crystal, symmetry, theory, longitudinal wave speed c_L in a polycrystal [km/s], transverse wave speed c_T in a polycrystalline solid [km/s], elastic Debye temperature θ_D [K]
Rh2Cd3In, "Fmmm, No. 69", HSE06, 4.332, 2.365, 285.2
Sc3Zr3Ru3CuPt2, "Imm2, No. 44", r²SCAN, 4.947, 2.335, 302.6
BaSrRh4Ge2As2, Amm2, PBEsol, 4.040, 2.272, 277.7
MoIrCuAl3, "P2/m, No. 10", PBEsol, 5.215, 2.617, 340.6
Cu2MnSnTeSe3, Cm, PBEsol, 3.841, 1.806, 209.6